* Mn3FeB16 (space group P2/m): r²SCAN highest magnetic moment on any atom 0.70 μB, spontaneous magnetization 0.05 T, modulus of the electron spin polarization P(E_F) 18 %, energy of the lowest non-ferromagnetic order relative to the ferromagnetic state -13 meV per magnetic atom
* Cd3InCr8AsS15 (space group Pm): r²SCAN highest magnetic moment on any atom 2.83 μB, spontaneous magnetization 0.51 T, energy of the lowest non-ferromagnetic order relative to the ferromagnetic state 8 meV per magnetic atom
* Mn2Al9 (space group P21/c): r²SCAN highest magnetic moment on any atom 2.13 μB, spontaneous magnetization 0.00 T, modulus of the electron spin polarization P(E_F) 0.00 %, energy of the lowest non-ferromagnetic order relative to the ferromagnetic state -63 meV per magnetic atom
* NbVS4 (space group Pmma): HSE06+D3 (remark: the magnetic order is undecided) highest magnetic moment on any atom 1.13 μB, spontaneous magnetization 0.00 T